Relaxed structures from a DFT study of an O vacancy near the interface of nitrided SiO2 on Si(001)

They can include metastable forms and reference structures, such as a clean host or a free molecule. Learned potentials proposed many of the starting structures, and made any amorphous part.

A periodic cell (H5N9O78Si169, charge +1, net moment 1 μB), relaxed in r2SCAN:
261
Lattice="12.1738 0 0 0 12.1738 0 0.1774 0.0424 29.7856" pbc="T T T"
O 0.746 5.76 0.132
O 4.864 9.841 0.173
O 7.218 2.578 0.317
Si 10.7 11.718 0.317
Si 1.615 0.279 0.35
Si 8.766 3.042 0.546
Si 4.032 5.377 0.542
O 1.292 3.399 0.637
Si 10.77 7.88 0.576
Si 6.363 10.36 0.598
Si 5.78 1.905 0.655
Si 8.486 6.995 0.708
Si 3.413 9.274 0.711
Si 0.075 6.341 1.551
Si 9.797 1.254 1.735
Si 1.414 2.202 1.745
Si 10.94 9.871 1.807
Si 4.857 3.663 1.902
Si 8.611 4.963 1.881
Si 3.754 7.282 1.875
Si 7.349 8.637 1.904
Si 6.103 0.029 2.005
Si 2.417 10.933 1.965
Si 11.646 1.835 3.098
Si 10.559 5.439 3.084
Si 1.836 6.753 3.121
Si 8.029 0.611 3.211
Si 3.084 2.964 3.247
Si 6.742 4.317 3.192
Si 5.554 7.914 3.239
Si 9.165 9.279 3.242
Si 0.592 10.301 3.241
Si 4.239 11.634 3.297
Si 0.033 0.023 4.539
Si 7.38 2.471 4.539
Si 11.058 3.647 4.522
Si 2.431 4.88 4.489
Si 9.857 7.32 4.453
Si 6.15 6.099 4.603
Si 1.251 8.502 4.59
Si 4.897 9.752 4.577
Si 3.699 1.243 4.693
Si 8.576 11.022 4.664
Si 9.212 3.074 5.889
Si 0.664 4.272 5.914
Si 4.272 5.483 5.883
Si 8.025 6.714 5.873
Si 11.601 7.916 5.925
Si 3.083 9.131 5.933
Si 6.722 10.377 5.943
Si 1.835 0.617 5.959
Si 5.576 1.852 5.951
Si 10.426 11.606 5.964
Si 6.141 0.019 7.319
Si 9.804 1.264 7.295
Si 1.258 2.465 7.306
Si 4.916 3.683 7.283
Si 8.602 4.899 7.271
Si 0.048 6.095 7.285
Si 3.692 7.296 7.285
Si 7.374 8.528 7.261
Si 11.018 9.749 7.299
Si 2.47 10.955 7.297
Si 7.986 0.627 8.648
Si 6.752 4.302 8.629
Si 5.538 7.91 8.623
Si 9.18 9.144 8.643
Si 4.299 11.578 8.649
Si 11.614 1.863 8.669
Si 3.094 3.064 8.653
Si 10.409 5.507 8.654
Si 1.869 6.702 8.655
Si 0.668 10.341 8.671
Si 0.065 0.016 10.005
Si 3.683 1.228 10.005
Si 7.36 2.459 9.982
Si 11.018 3.695 10.021
Si 2.505 4.895 10.032
Si 6.153 6.115 10.025
Si 9.784 7.327 10.023
Si 1.256 8.511 10.04
Si 4.902 9.732 9.992
Si 8.586 10.968 10.006
Si 5.523 1.846 11.323
Si 9.176 3.093 11.348
Si 6.737 10.349 11.328
Si 1.878 0.611 11.393
Si 0.678 4.274 11.383
Si 4.326 5.537 11.405
Si 7.974 6.707 11.403
Si 11.592 7.93 11.404
Si 3.083 9.126 11.39
Si 10.43 11.562 11.357
Si 9.834 1.254 12.637
Si 1.324 2.458 12.748
Si 4.982 3.679 12.695
Si 12.193 6.08 12.735
Si 7.357 8.557 12.724
Si 6.076 12.166 12.655
Si 8.559 4.868 12.783
Si 3.706 7.355 12.816
Si 11.012 9.765 12.785
Si 2.424 10.931 12.762
Si 7.952 0.662 13.871
Si 11.653 1.804 14.053
Si 3.202 3.093 14.07
Si 10.413 5.402 14.133
Si 1.803 6.715 14.106
Si 9.161 9.175 14.104
Si 4.266 11.529 14.067
Si 6.725 4.274 14.167
Si 5.579 7.998 14.156
Si 0.639 10.322 14.229
Si 8.51 11.118 15.316
Si 3.769 1.223 15.379
Si 7.401 2.362 15.382
Si 2.544 4.92 15.414
Si 9.784 7.274 15.376
Si 12.188 0.031 15.533
Si 11.065 3.558 15.504
Si 6.09 6.119 15.519
Si 1.224 8.455 15.612
Si 4.944 9.821 15.578
Si 5.755 1.26 16.645
Si 1.886 0.879 16.73
Si 9.375 2.405 16.68
Si 0.915 3.853 16.732
Si 4.046 6.214 16.745
Si 7.917 6.969 16.721
Si 6.602 11.192 16.719
Si 10.112 12.158 16.698
Si 3.263 8.637 16.835
Si 11.39 8.041 16.879
H 10.828 9.419 16.912
O 7.264 8.493 17.024
O 1.43 2.377 17.274
O 2.372 12.052 17.944
H 5.566 1.819 18.01
O 0.737 4.843 18.008
O 9.033 3.203 18.113
O 4.142 5.535 18.238
N 9.964 11.312 18.239
O 0.425 10.425 18.357
N 7.177 10.78 18.382
Si 7.048 9.075 18.54
N 3.024 9.353 18.46
Si 1.979 10.704 18.772
Si 8.418 6.661 19.015
O 5.575 8.655 19.04
Si 8.481 11.642 19.107
Si 11.194 7.448 19.238
Si 11.215 10.553 19.199
O 8.208 1.072 19.283
O 8.147 8.253 19.423
Si 8.389 2.675 19.511
O 7.153 5.81 19.527
Si 0.845 5.211 19.577
N 9.956 6.182 19.668
O 0.433 6.782 19.727
Si 4.105 8.752 19.689
Si 3.79 5.682 19.812
O 6.908 3.258 19.876
N 10.976 9 20.045
O 2.347 5.003 20.127
O 3.712 7.257 20.18
O 11.89 4.335 20.335
O 1.986 10.996 20.364
O 11.358 11.684 20.375
Si 6.545 4.705 20.526
O 4.946 4.899 20.631
O 8.778 11.134 20.621
Si 10.361 4.783 20.711
N 9.396 3.28 20.799
O 4.128 9.737 20.977
Si 10.113 11.66 21.42
Si 2.925 10.62 21.625
Si 10.757 8.998 21.784
O 7.327 4.967 21.924
O 9.853 0.883 22.091
O 9.451 8.17 22.244
Si 9.316 2.38 22.312
O 10.459 5.334 22.255
O 3.419 12.005 22.29
O 10.512 10.481 22.424
O 12.068 8.459 22.574
O 2.185 9.721 22.736
O 7.848 2.212 23.022
O 5.819 0.513 23.072
O 10.376 3 23.349
Si 7.044 5.631 23.37
Si 4.277 0.349 23.545
Si 10.979 4.482 23.538
O 5.445 5.524 23.458
O 7.438 7.196 23.517
O 0.415 4.444 23.602
Si 0.971 9.113 23.595
Si 8.749 8.142 23.714
Si 6.974 1.214 23.974
O 2.898 5.231 23.99
O 3.844 1.805 24.147
O 8.397 9.626 24.295
O 7.787 4.764 24.522
O 0.377 10.278 24.539
O 7.896 0.048 24.56
Si 4.37 5.433 24.628
O 1.456 7.928 24.582
Si 1.57 4.641 24.702
H 9.653 7.5 24.662
O 4.12 11.421 24.726
O 10.37 5.028 24.929
Si 8.729 10.978 25.138
O 10.282 11.443 25.07
O 6.183 1.954 25.227
Si 4.63 2.471 25.429
O 1.866 3.294 25.541
O 4.665 4.093 25.495
O 4.51 6.796 25.491
Si 8.962 4.63 25.634
Si 11.663 10.915 25.714
O 1.11 5.661 25.846
Si 0.908 7.234 25.938
O 5.34 9.402 25.858
Si 4.34 10.665 26.119
O 9.038 3.131 26.245
O 11.508 7.444 26.202
Si 5.256 7.878 26.44
O 0.351 12.054 26.469
O 2.965 10.019 26.707
O 8.363 10.747 26.698
O 8.685 5.639 26.847
O 6.737 7.384 26.78
N 3.771 2.05 26.89
O 11.263 9.882 26.888
Si 2.284 2.932 27.062
O 1.694 7.784 27.227
O 9.222 8.185 27.242
O 4.852 11.749 27.233
Si 10.818 8.401 27.298
O 10.795 1.486 27.477
Si 8.138 7.011 27.467
Si 9.388 2.258 27.57
Si 12.243 0.84 27.742
H 7.263 1.325 27.711
O 1.156 2.014 27.733
O 4.296 7.976 27.749
Si 2.862 8.749 27.718
N 8.226 1.039 27.838
Si 4.207 0.846 28.03
O 2.331 4.243 28.043
Si 8.439 11.54 28.105
O 9.53 3.304 28.824
O 11.35 8.095 28.784
O 9.857 11.327 28.891
O 2.95 0.404 28.962
O 5.341 1.474 29.003
O 7.922 6.801 29.046
O 7.295 10.845 29.02
H 5.123 5.625 29.173
O 2.557 9.19 29.233
N 0.213 0.099 29.333
Si 2.088 4.692 29.596

A periodic cell (H5N9O78Si169, charge -2), relaxed in r2SCAN:
261
Lattice="12.1738 0 0 0 12.1738 0 0.1774 0.0424 29.7856" pbc="T T T"
O 0.743 5.771 0.128
O 4.864 9.848 0.148
O 7.219 2.589 0.296
Si 10.691 11.727 0.326
Si 1.607 0.295 0.368
Si 8.766 3.053 0.548
O 1.287 3.407 0.635
Si 4.033 5.379 0.552
Si 10.769 7.883 0.592
Si 6.361 10.368 0.598
Si 5.786 1.916 0.672
Si 8.491 6.99 0.716
Si 3.418 9.281 0.711
Si 0.073 6.342 1.561
Si 9.792 1.262 1.727
Si 1.41 2.21 1.751
Si 10.941 9.878 1.8
Si 4.859 3.664 1.906
Si 8.614 4.963 1.882
Si 3.758 7.293 1.867
Si 7.349 8.641 1.887
Si 6.107 0.033 1.998
Si 2.42 10.936 1.958
Si 11.644 1.838 3.1
Si 10.563 5.436 3.088
Si 1.843 6.751 3.12
Si 8.031 0.611 3.215
Si 6.745 4.319 3.2
Si 5.562 7.914 3.236
Si 9.166 9.278 3.236
Si 0.597 10.298 3.239
Si 3.082 2.965 3.251
Si 4.244 11.635 3.297
Si 9.861 7.323 4.443
Si 0.041 0.02 4.527
Si 7.385 2.468 4.536
Si 11.059 3.646 4.523
Si 2.437 4.879 4.485
Si 6.154 6.103 4.6
Si 1.256 8.502 4.583
Si 4.904 9.753 4.569
Si 3.706 1.239 4.688
Si 8.583 11.019 4.657
Si 9.214 3.071 5.893
Si 0.67 4.269 5.912
Si 4.278 5.479 5.884
Si 8.033 6.717 5.871
Si 11.609 7.907 5.918
Si 3.092 9.123 5.927
Si 6.73 10.369 5.943
Si 1.843 0.61 5.953
Si 5.58 1.851 5.952
Si 10.435 11.601 5.958
Si 6.148 0.013 7.31
Si 9.814 1.256 7.285
Si 1.27 2.458 7.292
Si 4.924 3.68 7.282
Si 8.611 4.902 7.263
Si 0.057 6.091 7.28
Si 3.698 7.291 7.281
Si 7.382 8.524 7.262
Si 11.027 9.74 7.285
Si 2.479 10.945 7.289
Si 7.995 0.615 8.636
Si 6.764 4.306 8.624
Si 10.42 5.501 8.649
Si 5.543 7.9 8.627
Si 9.196 9.136 8.64
Si 4.308 11.564 8.646
Si 11.63 1.853 8.658
Si 3.1 3.053 8.653
Si 1.881 6.692 8.659
Si 0.677 10.319 8.66
Si 3.689 1.211 9.997
Si 7.383 2.459 9.96
Si 11.046 3.689 10.006
Si 2.515 4.883 10.036
Si 6.156 6.106 10.031
Si 9.808 7.319 10.024
Si 1.276 8.501 10.045
Si 4.908 9.721 9.998
Si 8.588 10.957 9.999
Si 0.073 12.167 9.982
Si 5.544 1.843 11.287
Si 9.211 3.079 11.322
Si 6.745 10.33 11.332
Si 10.435 11.551 11.336
Si 1.88 0.568 11.378
Si 0.69 4.266 11.394
Si 4.335 5.516 11.421
Si 7.986 6.715 11.393
Si 11.622 7.906 11.416
Si 3.097 9.11 11.412
Si 9.855 1.243 12.627
Si 6.083 12.174 12.62
Si 1.319 2.41 12.717
Si 4.986 3.638 12.691
Si 8.598 4.863 12.731
Si 0.091 6.08 12.782
Si 3.723 7.335 12.841
Si 7.337 8.534 12.75
Si 11.032 9.765 12.759
Si 2.439 10.916 12.789
Si 7.963 0.652 13.842
Si 3.184 2.997 14.033
Si 11.663 1.779 14.063
Si 6.782 4.258 14.096
Si 10.428 5.415 14.111
Si 9.177 9.176 14.072
Si 4.302 11.534 14.063
Si 1.884 6.675 14.2
Si 5.58 7.927 14.214
Si 0.635 10.296 14.246
Si 7.404 2.36 15.342
Si 8.535 11.116 15.286
Si 3.743 1.177 15.432
Si 2.675 4.812 15.398
Si 9.797 7.293 15.364
Si 11.067 3.573 15.476
Si 6.067 5.984 15.515
Si 4.993 9.826 15.543
Si 1.298 8.468 15.65
Si 12.229 12.189 15.573
Si 5.759 1.285 16.62
Si 9.366 2.419 16.647
Si 6.611 11.221 16.65
Si 0.932 3.905 16.658
Si 7.896 6.947 16.653
Si 2.974 9.752 16.678
Si 10.113 12.18 16.672
Si 1.865 0.92 16.832
Si 4.542 4.763 16.868
Si 11.413 8.092 16.853
H 10.855 9.472 16.906
O 7.221 8.464 16.982
O 1.366 2.444 17.269
O 0.702 4.937 17.916
H 5.644 1.747 18.024
O 8.991 3.213 18.091
O 4.072 5.801 18.125
N 9.927 11.357 18.236
O 2.198 0.23 18.299
N 7.16 10.79 18.329
O 0.394 10.541 18.427
Si 7.008 9.086 18.478
N 3.025 9.699 18.483
Si 8.415 6.689 18.938
Si 1.907 10.93 18.911
O 5.535 8.72 19.011
Si 8.43 11.663 19.075
Si 11.171 7.501 19.202
Si 11.16 10.616 19.206
O 8.16 1.095 19.301
O 8.109 8.27 19.376
Si 8.338 2.703 19.483
Si 0.83 5.272 19.485
O 7.166 5.819 19.459
N 9.94 6.221 19.64
Si 4.051 8.887 19.605
Si 3.747 5.834 19.688
O 0.399 6.831 19.712
O 6.863 3.292 19.887
O 2.335 5.085 20.036
N 10.934 9.046 20.042
O 3.6 7.4 20.102
O 11.882 4.371 20.254
O 11.271 11.739 20.4
Si 6.499 4.772 20.464
O 4.912 5.052 20.54
O 1.849 11.028 20.538
O 8.7 11.145 20.603
Si 10.358 4.815 20.65
N 9.369 3.314 20.771
O 4.104 9.808 20.966
Si 10.015 11.68 21.416
Si 2.912 10.636 21.677
Si 10.738 9.04 21.77
O 7.277 5.033 21.879
O 9.738 0.895 22.105
O 10.482 5.344 22.211
Si 9.28 2.422 22.28
O 9.467 8.168 22.271
O 3.414 12.029 22.34
O 10.43 10.507 22.427
O 12.076 8.542 22.549
O 2.254 9.716 22.834
O 7.824 2.29 23.042
O 5.825 0.552 23.092
O 10.373 3.01 23.309
Si 7.024 5.666 23.335
Si 10.982 4.49 23.492
O 5.428 5.532 23.46
O 7.407 7.234 23.509
Si 4.286 0.378 23.569
O 0.418 4.438 23.596
Si 0.974 9.135 23.603
Si 8.727 8.169 23.716
Si 6.979 1.265 23.984
O 2.886 5.255 24.016
O 3.851 1.835 24.169
O 8.373 9.659 24.291
O 7.788 4.803 24.484
O 7.909 0.096 24.56
Si 4.363 5.454 24.637
O 1.402 7.916 24.58
O 0.376 10.294 24.556
Si 1.556 4.65 24.709
H 9.597 7.526 24.695
O 4.148 11.456 24.758
O 10.37 5.041 24.884
Si 8.722 11.009 25.133
O 10.28 11.457 25.076
O 6.186 1.987 25.25
Si 4.633 2.498 25.453
O 1.868 3.307 25.548
O 4.661 4.122 25.517
O 4.513 6.823 25.485
Si 8.962 4.656 25.597
Si 11.658 10.929 25.725
O 1.071 5.66 25.853
Si 0.873 7.234 25.944
O 5.348 9.421 25.883
Si 4.345 10.682 26.142
O 9.034 3.163 26.231
O 11.477 7.446 26.221
Si 5.255 7.892 26.451
O 0.341 12.07 26.48
O 2.965 10.023 26.705
O 8.353 10.775 26.691
O 8.698 5.675 26.805
O 6.731 7.391 26.796
N 3.77 2.068 26.905
O 11.258 9.89 26.892
Si 2.28 2.948 27.074
O 1.682 7.794 27.215
O 9.205 8.215 27.265
Si 10.805 8.416 27.318
O 4.844 11.761 27.261
O 10.79 1.516 27.459
Si 8.14 7.02 27.473
Si 9.382 2.287 27.561
O 1.146 2.032 27.729
O 4.282 7.975 27.747
Si 2.851 8.754 27.72
Si 12.231 0.859 27.755
N 8.225 1.062 27.826
H 7.259 1.357 27.761
O 2.327 4.261 28.047
Si 4.202 0.865 28.052
Si 8.436 11.562 28.105
O 9.521 3.328 28.815
O 11.349 8.101 28.792
O 9.859 11.345 28.876
O 2.936 0.429 28.965
O 5.342 1.493 29.011
O 7.938 6.771 29.043
O 7.292 10.867 29.013
H 5.107 5.613 29.166
O 2.552 9.196 29.23
N 0.203 0.117 29.334
Si 2.089 4.704 29.609

A periodic cell (H5N9O78Si169, charge -1, net moment 1 μB), relaxed in HSE06:
261
Lattice="12.1738 0 0 0 12.1738 0 0.1774 0.0424 29.7856" pbc="T T T"
O 0.733 5.757 0.162
O 4.875 9.837 0.182
O 7.216 2.587 0.336
Si 10.696 11.738 0.34
Si 1.608 0.302 0.377
Si 8.761 3.051 0.574
Si 4.019 5.377 0.582
Si 10.767 7.883 0.611
Si 6.367 10.368 0.622
Si 5.781 1.916 0.688
O 1.281 3.402 0.668
Si 8.494 6.991 0.74
Si 3.424 9.277 0.727
Si 0.066 6.339 1.583
Si 9.793 1.264 1.75
Si 1.407 2.204 1.775
Si 10.94 9.883 1.812
Si 4.855 3.663 1.927
Si 8.61 4.963 1.904
Si 3.751 7.291 1.892
Si 7.349 8.641 1.909
Si 6.101 0.035 2.017
Si 2.42 10.936 1.964
Si 11.64 1.839 3.122
Si 10.556 5.44 3.107
Si 1.835 6.756 3.14
Si 8.027 0.614 3.229
Si 6.738 4.322 3.217
Si 9.166 9.284 3.25
Si 0.596 10.301 3.248
Si 3.079 2.965 3.271
Si 5.558 7.915 3.252
Si 4.236 11.639 3.309
Si 0.037 0.019 4.54
Si 7.38 2.471 4.547
Si 11.056 3.649 4.537
Si 2.43 4.882 4.499
Si 9.855 7.328 4.454
Si 6.148 6.105 4.614
Si 1.25 8.507 4.596
Si 4.898 9.757 4.577
Si 3.702 1.24 4.704
Si 8.58 11.024 4.669
Si 9.209 3.077 5.902
Si 0.663 4.274 5.925
Si 4.271 5.483 5.893
Si 8.028 6.721 5.878
Si 11.601 7.914 5.927
Si 3.088 9.128 5.934
Si 6.725 10.373 5.947
Si 1.838 0.612 5.964
Si 5.577 1.854 5.962
Si 10.432 11.606 5.968
Si 6.145 0.015 7.316
Si 9.81 1.263 7.292
Si 1.265 2.462 7.3
Si 4.918 3.684 7.286
Si 8.602 4.906 7.27
Si 0.048 6.098 7.287
Si 3.693 7.297 7.285
Si 7.376 8.529 7.265
Si 11.02 9.745 7.293
Si 2.475 10.948 7.294
Si 7.992 0.619 8.641
Si 6.755 4.307 8.628
Si 5.54 7.905 8.625
Si 9.187 9.142 8.645
Si 4.304 11.567 8.646
Si 11.625 1.861 8.662
Si 3.095 3.059 8.654
Si 10.409 5.51 8.654
Si 1.874 6.697 8.657
Si 0.672 10.322 8.661
Si 3.688 1.217 9.991
Si 7.373 2.459 9.961
Si 11.038 3.699 10.007
Si 2.512 4.891 10.033
Si 6.151 6.113 10.027
Si 9.794 7.328 10.029
Si 1.267 8.503 10.041
Si 4.905 9.724 9.993
Si 8.582 10.961 10.003
Si 0.064 12.171 9.977
Si 5.535 1.842 11.293
Si 9.201 3.084 11.315
Si 6.737 10.334 11.333
Si 10.432 11.553 11.337
Si 1.874 0.578 11.358
Si 0.685 4.28 11.387
Si 4.332 5.524 11.414
Si 7.975 6.715 11.398
Si 11.615 7.91 11.414
Si 3.093 9.106 11.398
Si 9.841 1.247 12.614
Si 6.082 12.172 12.631
Si 1.315 2.419 12.692
Si 4.992 3.653 12.681
Si 8.593 4.861 12.731
Si 7.33 8.541 12.748
Si 0.075 6.085 12.781
Si 3.719 7.342 12.835
Si 11.017 9.759 12.762
Si 2.433 10.92 12.753
Si 7.961 0.657 13.846
Si 11.655 1.798 14.024
Si 3.173 3.034 13.997
Si 4.276 11.542 14.045
Si 6.779 4.267 14.1
Si 10.421 5.408 14.113
Si 9.166 9.168 14.077
Si 1.877 6.683 14.187
Si 5.569 7.941 14.212
Si 0.634 10.316 14.209
Si 7.407 2.367 15.343
Si 8.533 11.115 15.279
Si 3.767 1.226 15.371
Si 2.66 4.82 15.4
Si 9.769 7.279 15.365
Si 12.203 0.034 15.515
Si 11.072 3.561 15.469
Si 6.053 5.996 15.515
Si 4.98 9.849 15.54
Si 1.232 8.474 15.624
Si 5.758 1.29 16.607
Si 9.377 2.405 16.637
Si 1.875 0.921 16.729
Si 0.936 3.873 16.66
Si 7.874 6.938 16.674
Si 6.621 11.22 16.657
Si 10.118 12.175 16.66
Si 4.546 4.722 16.833
Si 3.204 8.965 16.817
Si 11.376 8.079 16.856
H 10.827 9.464 16.892
O 7.196 8.453 16.997
O 1.381 2.399 17.259
O 0.72 4.879 17.93
H 5.604 1.742 18.01
O 2.319 12.18 18.021
O 9.033 3.197 18.082
O 4.097 5.684 18.151
N 9.965 11.35 18.218
N 7.194 10.79 18.319
O 0.422 10.479 18.388
Si 7.032 9.088 18.491
N 3.03 9.532 18.486
Si 1.952 10.828 18.829
Si 8.417 6.68 18.959
O 5.571 8.748 19.068
Si 8.47 11.662 19.06
Si 11.177 7.478 19.205
Si 11.192 10.585 19.185
O 8.193 1.09 19.271
O 8.139 8.268 19.368
Si 8.375 2.695 19.474
Si 0.841 5.245 19.492
O 7.172 5.829 19.513
N 9.951 6.208 19.639
Si 3.777 5.752 19.711
O 0.415 6.808 19.678
Si 4.087 8.82 19.67
O 6.901 3.284 19.86
N 10.955 9.027 20.032
O 2.341 5.055 20.053
O 3.683 7.32 20.127
O 11.89 4.363 20.264
O 1.946 11.08 20.429
O 11.329 11.708 20.37
Si 6.524 4.738 20.488
O 4.931 4.966 20.56
O 8.752 11.151 20.58
Si 10.369 4.805 20.663
N 9.386 3.308 20.769
O 4.085 9.763 20.999
Si 10.071 11.681 21.389
Si 2.902 10.652 21.653
Si 10.73 9.034 21.764
O 7.283 4.983 21.908
O 9.808 0.903 22.059
O 10.491 5.333 22.217
O 9.436 8.199 22.248
Si 9.303 2.407 22.277
O 3.416 12.022 22.335
O 10.462 10.511 22.405
O 12.04 8.512 22.566
O 2.161 9.757 22.768
O 7.85 2.238 23.025
O 5.817 0.546 23.083
O 10.379 3.006 23.311
Si 7.026 5.649 23.351
Si 10.98 4.485 23.508
O 5.429 5.549 23.459
O 7.429 7.21 23.507
Si 4.285 0.364 23.575
O 0.413 4.442 23.622
Si 0.935 9.145 23.6
Si 8.729 8.17 23.71
Si 6.976 1.245 23.976
O 2.889 5.264 24.017
O 3.841 1.811 24.181
O 8.363 9.647 24.307
O 7.772 4.785 24.506
O 7.885 0.072 24.567
Si 4.367 5.455 24.636
O 1.401 7.945 24.58
O 0.348 10.298 24.559
Si 1.563 4.664 24.721
H 9.633 7.536 24.663
O 4.155 11.431 24.753
O 10.347 5.033 24.888
O 10.258 11.443 25.086
O 6.183 1.983 25.228
Si 8.703 10.996 25.152
Si 4.632 2.493 25.449
O 4.665 4.113 25.495
O 4.528 6.814 25.497
O 1.879 3.329 25.565
Si 8.949 4.648 25.615
Si 11.635 10.924 25.737
O 1.091 5.687 25.854
Si 0.879 7.258 25.945
O 5.345 9.417 25.904
O 11.483 7.449 26.229
Si 4.348 10.683 26.152
O 9.034 3.164 26.26
Si 5.252 7.888 26.468
O 0.312 12.064 26.494
O 2.972 10.034 26.725
O 8.344 10.782 26.714
O 8.677 5.669 26.816
O 6.723 7.394 26.835
N 3.78 2.083 26.914
O 11.245 9.882 26.902
Si 2.285 2.953 27.086
O 1.674 7.824 27.218
O 9.205 8.199 27.261
Si 10.801 8.407 27.328
O 4.835 11.777 27.26
O 10.795 1.532 27.487
Si 8.137 7.015 27.491
Si 9.383 2.292 27.589
O 1.155 2.019 27.718
Si 2.853 8.763 27.731
Si 12.228 0.861 27.765
H 7.265 1.359 27.782
O 4.27 7.968 27.753
N 8.23 1.065 27.852
Si 4.203 0.877 28.062
O 2.318 4.248 28.08
Si 8.439 11.567 28.127
O 9.516 3.327 28.846
O 11.326 8.095 28.809
O 9.862 11.357 28.898
O 2.943 0.45 28.986
O 5.341 1.497 29.027
O 7.305 10.872 29.048
O 7.958 6.773 29.063
H 5.093 5.621 29.2
O 2.565 9.195 29.245
N 0.206 0.129 29.349
Si 2.077 4.693 29.637
